Computed values

Crystal  Symmetry  System  Theory  Remark  Result
La2Si2O7  P21/m  +0.5% biaxial strain in the (001) plane  GGA-PBEsol  without LO-TO splitting  highest optical phonon frequency at Γ 997 cm⁻¹
delafossite silver chromite  -  -  GGA-PBEsol  not the ground state  maximum local spin moment 2.853 Bohr magnetons
trigonal AgTi3Se6  P-3m1, trigonal  -  r2SCAN+rVV10  -  calculated VBM–CBM gap 0.00 eV
HfTiN2  P-6m2  +2% uniaxial strain along [1-100]  PW91  -  DOS within ~0.2 eV of E_F 0.264 states/eV per atom
rhombohedral PbSnS2  R-3m, rhombohedral  -  GGA-PBEsol  -  second-order elastic constant C44 52.28 GPa
trigonal InGaN2  P3m1, trigonal  biaxial ε_∥ = -0.75%, (0001) plane  PET-OMAD-S (machine-learned potential)  -  strain energy 1.432 meV/atom; average in-plane normal stress (+ tensile, − compressive) -2.298 GPa
tetragonal Na3CuO3  P4_2/mnm, tetragonal  -  B3LYP  -  calculated VBM–CBM gap 3.07 eV
HfTiMo2Si8  Pm  -  SevenNet-l3i5 (machine-learned potential)  -  lowest optical phonon frequency at Γ (imaginary shown as negative) 90.84 cm⁻¹